Simulation summary

Task: estimate the LAK on r2SCAN geometries result for an O atom (bonded to 2 Ga and 1 Zn; 3.73 Å from the defect) at an O vacancy (charge +2; the missing O was bonded to 3 Ga and 1 Zn; nearest metals Ga at 2.4 Å, Ga at 2.4 Å, Ga at 2.5 Å, Zn at 2.7 Å and Zn at 3.0 Å) in amorphous Ga-Zn oxide (Ga:Zn = 2:1) (remark: such values missed their lab check; a learned potential made the glass; includes a lasting rearrangement of the glass).
Answer: quadrupole coupling C_Q of ¹⁷O 4.92 MHz

Q: What does r2SCAN with semicore states give for an O atom (bonded to 3 In and 1 Ga at 1.88 to 2.30 Å) in amorphous In-Ga oxide (In:Ga = 2:1) (defect-free, quenched sample 5) (remark: such values missed their lab check; a learned potential made the glass)?
A: The quadrupole coupling C_Q of ¹⁷O is 2.01 MHz.

Task: estimate the HSE06 on r2SCAN geometries result for an O atom (bonded to 2 Ga and 1 Zn; to 1 Ga and 2 Zn without the defect; 2.49 Å from the defect) at an O vacancy (charge 0; the missing O was bonded to 2 In and 1 Ga; nearest metals Ga at 1.4 Å, In at 2.0 Å, In at 2.0 Å, Ga at 3.1 Å and Zn at 3.1 Å) in amorphous InGaZnO4 with a low mass density of 4.75 g cm⁻³ (remark: such values missed their lab check; a learned potential made the glass; the sign means little, as η is near 1).
Answer: quadrupole coupling C_Q of ¹⁷O -4.83 MHz

Q: What does LAK on r2SCAN geometries give for an O atom (bonded to 3 In and 1 Ga; 2.46 Å from the defect) at an O vacancy with one H 2.8 Å away (charge -1; as H on metal; the missing O was bonded to 4 In; the metals nearest to the vacant site are In at 1.7 Å, In at 2.0 Å, In at 2.2 Å, In at 2.4 Å and Ga at 3.4 Å) in amorphous In-Ga-Zn oxide (In:Ga:Zn = 3:2:1) (remark: such values missed their lab check; a learned potential made the glass; it may ionize in a larger cell; metals trap two of the electrons, and in HSE06 such forms are almost never as stable as charge +1; the sign means little, as η is near 1)?
A: The quadrupole coupling C_Q of ¹⁷O is 2.31 MHz.